DFT results

At the harmonic transition-state theory on rev-vdW-DF2 level, the (CH3)3CNH2* + O* → CH3C(CH2)(CH3)NH2* + OH* step on the (0001) surface of Ru (remark: this method missed its lab check on barriers) shows a log10 of the forward rate constant in s⁻¹ at 200 °C, per site at unit coverages of -1.6, a log10 of the forward rate constant in s⁻¹ at 300 °C, per site at unit coverages of 0.8, a log10 of the forward rate constant in s⁻¹ at 400 °C, per site at unit coverages of 2.5 and a log10 of the reverse rate coefficient in s⁻¹ per surface site at 300 °C, for unit coverages of the reacting species of 4.6.

According to harmonic transition-state theory on rev-vdW-DF2, the CH2C(C)O* + O* → CHC(C)O* + OH* step on the (110) surface of Mo (remark: this method missed its lab check on barriers) has a log10 of the forward rate constant in s⁻¹ at 200 °C, per site at unit coverages of -4.5, a log10 of the forward rate constant in s⁻¹ at 300 °C, per site at unit coverages of -1.5, a log10 of the forward rate constant in s⁻¹ at 400 °C, per site at unit coverages of 0.7 and a log10 of the reverse rate coefficient in s⁻¹ per surface site at 300 °C, for unit coverages of the reacting species of 8.5.

At the harmonic transition-state theory on rev-vdW-DF2 level, the reaction cyclo[CH2CH2CH2CHCHCH]* → chd* + H* on Ir(211) (chd: 1,3-cyclohexadiene) (remark: this method missed its lab check on barriers) shows a log10 of the rate constant of the forward reaction in s⁻¹ at 200 °C of 9.6, a log10 of the rate constant of the forward reaction in s⁻¹ at 300 °C of 10.2, a log10 of the rate constant of the forward reaction in s⁻¹ at 400 °C of 10.6 and a log10 of the reverse rate coefficient in s⁻¹ per surface site at 300 °C, for unit coverages of the reacting species of 4.2.

At the harmonic transition-state theory on RPBE//rev-vdW-DF2 level, the CH3OH* + F* → CH3O* + HF* step on the (111) surface of Rh (remark: a lower minimum lies just before the saddle) shows a log10 of the forward rate constant in s⁻¹ at 200 °C, per site at unit coverages of 12.9, a log10 of the forward rate constant in s⁻¹ at 300 °C, per site at unit coverages of 12.9 and a log10 of the forward rate constant in s⁻¹ at 400 °C, per site at unit coverages of 13.0.